Calculated properties

WC gives Mn₂LaGeSi [I4mm, tetragonal] (+1.5% biaxial strain in the (001) plane, other dimensions held) a magnetic moment per atom of 0.7 Bohr magnetons per atom.
DFT (PBEsol) gives KCd2BO3F2 [R32] a cell volume per atom of 20 Å^3/atom.